gaseous ScCl3(py)⁺, doublet, cation of: trichloro(pyridine)scandium / ωB97X-D3(BJ) / highest Hirshfeld spin population among the chlorine atoms: 0.50 / Hirshfeld N_α − N_β on the pyridine ligand: 0.00